Simulation summary

At the r2SCAN meta-GGA level, NiCo2MnTe6 (R3, no. 146) shows a Mn quadrupolar coupling magnitude of 5.52 MHz and a position of the highest-frequency peak in the manganese NQR spectrum of 1.66 MHz.
According to r2SCAN meta-GGA, ordered CaMgGe0.5Si0.5 (P4mm, no. 99) has an average partial charge on calcium by Bader partitioning of 1.37 e, an average partial charge on magnesium by Bader partitioning of 1.50 e, an average partial charge on germanium by Bader partitioning of -2.84 e and an average partial charge on silicon by Bader partitioning of -2.89 e.